{"compound": "CoPt7Si2", "space_group": "I4/mmm, #139", "method": "DFT-PBEsol", "formation energy [eV/atom]": -0.4}